Computed values

## GaGeSe [P63mc]
HSE06 with spin-orbit coupling where it matters, at 300 K results
electron density-of-states effective mass (HSE06): 0.12 mₑ